Computed values

* CsRh(HF<sub>2</sub>)F<sub>4</sub> in P-1, #2: r2SCAN shifted to the HSE06 gap n<sub>∞</sub> 1.60, high-frequency dielectric constant 2.57, real refractive index (589 nm) 1.63, long-wavelength refractive-index anisotropy 0.154, birefringence at 589 nm 0.174, E<sub>onset</sub> (direct absorption, α = 1/μm) 2.65 eV
* LiFeAlH<sub>6</sub> in P6<sub>3</sub>, #173: r2SCAN shifted to the HSE06 gap n<sub>∞</sub> 1.97, high-frequency dielectric constant 3.90, real refractive index (589 nm) 2.02, long-wavelength refractive-index anisotropy 0.183, birefringence at 589 nm 0.207, V-number 27
* LiBaLuS<sub>3</sub> in Cmcm, #63: r2SCAN shifted to the HSE06 gap n<sub>∞</sub> 2.26, high-frequency dielectric constant 5.12, real refractive index (589 nm) 2.36, long-wavelength refractive-index anisotropy 0.048, birefringence at 589 nm 0.061, V-number 17
* Ba(N<sub>3</sub>)Br in P2<sub>1</sub>/m, #11: r2SCAN shifted to the HSE06 gap n<sub>∞</sub> 1.89, high-frequency dielectric constant 3.58, real refractive index (589 nm) 1.94, long-wavelength refractive-index anisotropy 0.523, birefringence at 589 nm 0.578, V-number 28